Within DFT-r2SCAN, Zr4Rh3Cu (space group Pmmm) is found to have a unscreened plasma energy of free electrons of 5.22 eV, a least unscreened plasma energy over polarisations of 4.28 eV, a lowest plasmon of 12.39 eV, a plasmonic quality −ε1/ε2 at 633 nm of 0.66, a sunlight absorbed by an opaque piece of 38 % and a daylight through a 10 nm film of 42 %.
La$_2$Au$_3$InGe$_4$ (lanthanum gold indium germanide) (space group P$\bar{4}$m2, no. 115) was studied in DFT-r2SCAN, where its unscreened plasma energy of free electrons equals 3.18 eV, its least unscreened plasma energy over polarisations equals 2.16 eV, its lowest plasmon equals 12.77 eV, its plasmonic quality −ε1/ε2 at 633 nm equals 0.01, its sunlight absorbed by an opaque piece equals 39 % and its daylight through a 10 nm film equals 20 %.
the Ba-Ag-In compound Ba$_2$Ag$_6$In (space group P$\bar{3}$m1, no. 164) was studied in DFT-r2SCAN, where its unscreened plasma energy of free electrons equals 4.15 eV, its lowest plasmon equals 7.93 eV, its plasmonic quality −ε1/ε2 at 633 nm equals 0.66, its sunlight absorbed by an opaque piece equals 33 %, its daylight through a 10 nm film equals 34 % and its width of hyperbolic range equals 0.00 eV.
Cu4Zn3Al (space group I4/mmm) was studied in DFT-r2SCAN, where its unscreened plasma energy of free electrons equals 8.81 eV, its least unscreened plasma energy over polarisations equals 8.58 eV, its lowest plasmon equals 14.23 eV, its plasmonic quality −ε1/ε2 at 633 nm equals 1.4, its sunlight absorbed by an opaque piece equals 23 % and its daylight through a 10 nm film equals 40 %.